Q: What does PET-OMat-S (machine-learned potential) give for SrMnTeO6 (P312)?
A: The modulus of rigidity (Hill average) is 44.43 GPa, the E_VRH is 115.3 GPa, the single-crystal elastic constant C11 is 208.5 GPa, the single-crystal elastic constant C12 is 87.99 GPa, the single-crystal elastic constant C13 is 49.63 GPa and the single-crystal elastic constant C33 is 115.2 GPa.

Task: estimate the PET-MAD-S 1.6+D3(BJ) (machine-learned potential) result for Ag2HgGeSSe3 (Cm).
Answer: modulus of rigidity (Hill average) 12.83 GPa, E_VRH 35.09 GPa, Voigt-Reuss-Hill Poisson ratio ν_VRH 0.367, longitudinal wave speed c_L in a polycrystal 3.123 km/s, isotropic aggregate V_S 1.430 km/s and Θ_D (elastic) 163.9 K